Calculated properties

ordered W0.25Mo0.75S2 (Pmm2), neutral tungsten-on-molybdenum antisite (site 3 of 3), vs. pure elements, 24 atoms/cell
functional: PET-OMat-S+D3(BJ) (machine-learned potential)
defect formation enthalpy ΔH_f: 0.18 eV

Sc2InAl3N6 (Amm2), neutral vacant nitrogen site (site 5 of 6), vs. pure elements, 24 atoms/cell
functional: revPBE
remark: doubtful: it includes the strain energy of another functional's geometry
defect formation enthalpy ΔH_f: 2.29 eV

hcp Cu, neutral hydrogen at an interstitial site, vs. pure elements, 36 atoms/cell
functional: RPBE+D3
remark: doubtful: it includes the strain energy of another functional's geometry
defect formation enthalpy ΔH_f: 0.32 eV

PtSSe, neutral S-on-Pt antisite in a sheet, 36-atom cell, from the pure elements
functional: GGA-PBEsol
defect formation enthalpy ΔH_f: 2.02 eV

willemite-II Si3N4, neutral vacant nitrogen site, in the nitrogen-rich limit, using a cell of 56 atoms
functional: r²SCAN
remark: doubtful: it includes the strain energy of another functional's geometry
defect formation enthalpy ΔH_f: 6.03 eV

ordered Ge0.9Sn0.1 (R3m), neutral vacant germanium site (site 4 of 9), in the tin-rich limit, using a cell of 30 atoms
functional: GGA-PBE
remark: doubtful: it includes the strain energy of another functional's geometry
defect formation enthalpy ΔH_f: 1.88 eV

CdSiN2 (R3m), neutral Si interstitial, 28-atom cell, from the pure elements
functional: MACE-MPA-0 (machine-learned potential)
defect formation enthalpy ΔH_f: -1.04 eV

SrZn13 (Fm-3c), neutral Sr interstitial, 28-atom cell, Zn-rich
functional: PW91
remark: doubtful: it includes the strain energy of another functional's geometry
defect formation enthalpy ΔH_f: 7.67 eV

ZrTi2C3 (P-3m1), neutral vacant zirconium site, vs. pure elements, 24 atoms/cell
functional: SevenNet-l3i5 (machine-learned potential)
defect formation enthalpy ΔH_f: 7.31 eV

ferrite (Fe), neutral hydrogen at an interstitial site, vs. pure elements, 32 atoms/cell
functional: MACE-MPA-0 (machine-learned potential)
defect formation enthalpy ΔH_f: 0.40 eV

BaI2 (P31m), neutral barium self-interstitial, in the barium-rich limit, using a cell of 27 atoms
functional: MACE-MPA-0 (machine-learned potential)
remark: doubtful
defect formation enthalpy ΔH_f: 0.29 eV

TiMoAlC (P-6m2), neutral aluminum-on-molybdenum antisite, vs. pure elements, 32 atoms/cell
functional: DFT-LDA
defect formation enthalpy ΔH_f: 1.19 eV

rock-salt RbH, neutral vacant hydrogen site, in the hydrogen-rich limit, using a cell of 32 atoms
functional: MACE-MPA-0 (machine-learned potential)
defect formation enthalpy ΔH_f: 0.68 eV

ZrTiPt2Sn2 (R3m), neutral Sn vacancy (4-fold site), 24-atom cell, from the pure elements
functional: MACE-MPA-0 (machine-learned potential)
defect formation enthalpy ΔH_f: 3.57 eV

ordered Ge0.25Si0.75 (Pmn21), neutral vacant germanium site, in the silicon-rich limit, using a cell of 32 atoms
functional: optB88-vdW
remark: doubtful: it includes the strain energy of another functional's geometry
defect formation enthalpy ΔH_f: 3.39 eV

ZnSiO3 (Cm), neutral Si vacancy (5-fold site), 30-atom cell, from the pure elements
functional: r²SCAN
remark: doubtful: it includes the strain energy of another functional's geometry
defect formation enthalpy ΔH_f: 10.77 eV